First-principles data

ordered Ge0.5Si0.5O2 (P1), P1 chemical order, 50% hetero-pairs
functional: MACE-MPA-0 (machine-learned potential)
volume: 16.4 Å³ per atom